compound, case, functional, remark, result
"thermal ALD of Ni2Al3 on Al-terminated Ni2Al3(10-11) from Ni(acac)2, then Al(CH3)2Cl, then H2", "doses: 10 Pa for 2 s then 100 Pa for 10 s then 100 Pa for 10 s, with 5 s purges, acac: acetylacetonate", a mean-field microkinetic model on optB88-vdW//rev-vdW-DF2 (worse than guessing on published processes), "this model missed its lab check; the precursor already loosens a ligand as it lands; the model has no sink for the precursor's carbon, so any that stays limits growth; saturation is unsure, as dense layers rebuild the surface; the cycles deposit an excess of the co-reactant's metal, with solid C favoured; the co-reactant alone keeps depositing its own metal", net areal density of Al atoms added per cycle at 400 °C 34 atoms/nm²; net areal density of Ni atoms added per cycle at 400 °C 0.00 atoms/nm²
"thermal ALD of RhAl on Al/Rh-terminated RhAl(110) from Rh(CH2CHCH2)3, then Al(N(CH3)2)3, then H2", "doses: 10 Pa for 2 s then 100 Pa for 10 s then 100 Pa for 10 s, with 5 s purges", a mean-field microkinetic model on r2SCAN+rVV10//rev-vdW-DF2 (worse than guessing on published processes), "this model missed its lab check; the model has no sink for the precursor's carbon, so any that stays limits growth; no growth of RhAl, with solid AlN favoured; that may be false, as this functional puts deposition too far uphill", net areal density of Al atoms added per cycle at 100 °C 0.0067 atoms/nm²; net areal density of Rh atoms added per cycle at 100 °C 0.0067 atoms/nm²
"thermal ALD of CuAl2 on Al/Cu-terminated θ-CuAl2(101) from [CuI]3, then Al(CH3)3, then H2", "doses: 10 Pa for 2 s then 100 Pa for 10 s then 100 Pa for 10 s, with 5 s purges", a mean-field microkinetic model on r2SCAN+rVV10//rev-vdW-DF2 (worse than guessing on published processes), "this model missed its lab check; growth may be false or begin too cold, as the functionals may put it too far downhill; growth from the precursor alone may be false; saturation is unsure, as dense layers rebuild the surface; unlimited, CVD-like growth from an endless supply of gas, off the film's composition", net areal density of Al atoms added per cycle at 400 °C 700 atoms/nm²; net areal density of Cu atoms added per cycle at 400 °C 240000 atoms/nm²
"thermal ALD of NiAl on Al-terminated NiAl(100) from Ni(iPr-amd)2, then AlH3(N(CH3)3)", "doses: 10 Pa for 2 s then 100 Pa for 10 s, with 5 s purges, iPr-amd: N,N'-diisopropylacetamidinate", a mean-field microkinetic model on optB88-vdW//rev-vdW-DF2 (worse than guessing on published processes), "this model missed its lab check; the model has no sink for the precursor's carbon, so any that stays limits growth; the cycles deposit an excess of the co-reactant's metal, with solid AlN favoured; the co-reactant alone keeps depositing its own metal", net areal density of Al atoms added per cycle at 100 °C 1200 atoms/nm²; net areal density of Ni atoms added per cycle at 100 °C 0.0074 atoms/nm²; net areal density of Al atoms added per cycle at 200 °C 270000 atoms/nm²; net areal density of Ni atoms added per cycle at 200 °C 0.013 atoms/nm²; net areal density of Al atoms added per cycle at 300 °C 2.9e+06 atoms/nm²; net areal density of Ni atoms added per cycle at 300 °C 0.018 atoms/nm²